Computed values

At the r²SCAN level, LiFeF₄ (space group #13) shows a net moment of 0.0 μB per atom.
According to r²SCAN, wakefieldite (yttrium vanadate) has a net moment of 0.0 μB per atom.
According to r²SCAN, U₂OsSi (space group #139) has a net moment of 0.0 μB per atom.
At the r2SCAN+rVV10 level, Cs₉Cr₂P₄H₅ (space group #139) shows a net moment of 0.0 μB per atom.